Within DFT-HSE06, N on Si's site next to a vacancy of Si in diamond cubic Si (Fd-3m) (charge 0, spin 1/2, about Cs symmetry, nucleus: Si with 4 Si at 2.34 to 2.38 Å, 5.9 Å from the atom with the most spin, mean of 2 alike) (remark: the isotropic part lacks core polarization) is found to have an isotropic hyperfine interaction with the ²⁹Si nucleus of -19.6 MHz and a ²⁹Si dipolar hyperfine coupling T (A∥ = a_iso + 2T) of -3.52 MHz.